DFT results

compound & space group & case & functional & remark & result \\
\hline
Sn2MnTe4 & C2/m & (100) surface, 6.8 Å film & HSE06 & - & magnetic moment per atom 0.49 μB/atom \\
ZnTiO3 & Cmc21 & (010) surface, 20.5 Å film & HSE06 & - & specific surface energy 0.46 J/m² \\
B$_{2}$CS & #122 & - & r2SCAN & - & orientationally averaged effective hole mass (harmonic average) 0.327 m0 \\
CsC2O2 & C2/m & neutral Cs interstitial, 40-atom cell & r2SCAN & - & largest displacement magnitude among host-lattice atoms 0.738 Å \\
GaIr$_{4}$Y$_{4}$ & #12 & V$_{\mathrm{Ir}}^{0}$ (10-fold site), 27-atom supercell, elemental reference states & r²SCAN+SOC & doubtful: it includes the strain energy of another functional's geometry & defect formation energy 1.61 eV \\
Al$_{3}$IrHf$_{2}$ & #166 & - & LDA & - & near-Fermi-level density of states (DOS, window half-width ≈ 0.4 eV) 0.662 states/eV per atom \\
Zn$_{3}$Au$_{5}$PdMg$_{3}$ & #44 & - & HSE06 & - & volume per atom 16.4 A^3/atom \\
Al$_{2}$In$_{3}$P$_{2}$As$_{3}$ & #44 & - & PBEsol & - & longitudinal wave speed c$_{L}$ in a polycrystal 4.923 km s⁻¹; transverse acoustic velocity v$_{T}$ in polycrystalline form 2.695 km s⁻¹; elastic Debye temperature θ$_{D}$ 306.7 K \\
cobalt monosilicide (CoSi) & #166 & - & PBEsol+DMFT & - & largest long-lived d-shell local moment in the paramagnetic state 0.266 Bohr magnetons; largest unscreened (instantaneous) d-shell local moment 1.314 Bohr magnetons; quasiparticle mass renormalisation 1.443 \\
(11$\bar{2}$0) Cu$_{2}$RhBa surface & #160 & slab thickness = 4.3 Å & PBEsol & - & work function Φ 3.54 eV \\
PtSe4 & P21/c & sheet, 1 layer & rVV10 & - & ΔE$_{f}$ -0.04 eV/atom \\
sodium thioarsenate (Na$_{3}$AsS$_{4}$) & #31 & - & AM05 & - & ΔE$_{f}$ -0.70 eV/atom \\
(0001) AlCo$_{2}$Ge$_{2}$ surface & #164 & slab thickness = 4.7 Å & v2-sregTM & - & calculated electronic band gap 0.00 eV \\
Al$_{5}$FeSc & #123 & Os$_{\mathrm{Fe}}$, 1/4 substitution & r2SCAN & - & near-Fermi-level density of states (DOS, window half-width ≈ 0.4 eV) 0.387 states/eV per atom \\
SrBa$_{4}$Te$_{5}$ & #166 & Sr$_{\mathrm{Ba}}^{0}$ (site 2 of 2), 30-atom supercell, elemental reference states & PBEsol & - & defect formation energy 0.17 eV \\
VSnS4 & Imma & (110) surface, 9.8 Å film & HSEsol & - & calculated electronic band gap 0.00 eV \\
(11$\bar{2}$0) Co$_{3}$Ru surface & #187 & slab thickness = 5.1 Å & HISS & - & calculated electronic band gap 0.00 eV \\
BaAu2 & I41/amd & (110) surface, 4.7 Å film & vdW-DF & doubtful: the k-mesh, or the interpolation on it, may be too coarse & near-Fermi-level density of states (DOS, window half-width ≈ 0.2 eV) 0.253 states/eV per atom \\
(100) BiAuCaSe$_{3}$ surface & #11 & slab thickness = 15.1 Å & r2SCAN & doubtful: it includes the strain energy of another functional's geometry & specific surface energy 0.41 J/m² \\
RbAuS2 & P4/mbm & - & DD-r²SCANH & - & calculated electronic band gap 2.52 eV \\
Ni$_{4}$PtFe$_{3}$ & #47 & Ni$_{\mathrm{Pt}}^{0}$, calculated in a cell of 32 atoms & r2SCAN & - & average outward displacement of the defect's nearest neighbors -0.042 Å; largest displacement magnitude among host-lattice atoms 0.069 Å \\
Nb$_{2}$TaSe$_{6}$H$_{3}$ & #8 & - & LDA & - & enthalpy of mixing ΔH$_{mix}$ from the R3m end members TaSe$_{2}$H and NbSe$_{2}$H -0.521 meV per atom \\
Nb$_{2}$TaN$_{3}$ & #164 & V$_{\mathrm{N}}^{0}$ (site 2 of 4), 48-atom supercell, elemental reference states & PBEsol & - & defect formation energy 3.10 eV \\
(101) Nb$_{2}$Ti surface & #139 & slab thickness = 12.4 Å & HSEsol & doubtful: it includes the strain energy of another functional's geometry & specific surface energy 2.14 J/m² \\
V$_{2}$Al$_{2}$O$_{7}$ & #15 & - & r²SCAN+D3(BJ)-ATM & - & magnetic moment per atom 0.18 μB/atom \\
Zr4Ti2Ni9 & Cm & - & BEEF-vdW & doubtful: it includes the strain energy of another functional's geometry & ΔE$_{f}$ -0.30 eV/atom \\
low-cristobalite AlPO4 & C2221 & (110) surface, 5.1 Å film & HSE06@PBE & - & electron affinity (EA) 2.07 eV \\
CuZrF6 & C2/m & - & r2SCAN & - & largest atomic spin magnetic moment 0.829 Bohr magnetons \\
Al$_{5}$B$_{20}$C$_{2}$N$_{23}$ & #1 & dopants on mutually distant sites & HSE06 & doubtful: the moment doesn't fit the electron count, so bands are partly filled on this k-mesh & calculated maximum gap around the Fermi energy 2.966 eV; calculated energy gap between occupied and unoccupied states 0.000 eV; net μ$_{spin}$ per cell 1 Bohr magnetons; largest atomic spin magnetic moment 0.325 Bohr magnetons \\
AlCoMn$_{2}$ & #216 & Ag$_{\mathrm{Mn}}$ (next to 4 Al and 4 Mn), doped with 12.5% silver & PBEsol & doubtful: the moment doesn't fit the electron count, so bands are partly filled on this k-mesh & net μ$_{spin}$ per cell 11.2 Bohr magnetons; largest atomic spin magnetic moment 2.620 Bohr magnetons \\
LiSnAs & R-3m & neutral Sn-on-As antisite, 24-atom cell, from the pure elements & PBEsol+D3 & doubtful: it includes the strain energy of another functional's geometry & defect formation energy 0.94 eV \\
Pt$_{2}$HfScSr & - & film with its surfaces parallel to the (100) planes, thickness t ≈ 9 Å & BEEF-vdW & - & near-Fermi-level density of states (DOS, window half-width ≈ 0.2 eV) 1.122 states/eV per atom \\